HfZrCo2Ni2Zn2 (P-4m2) | MS-B86bl (remark: doubtful: it includes the strain energy of another functional's geometry) | energy of mixing from ZrCoNiZn and HfCoNiZn in the F-43m structure 0.673 meV/atom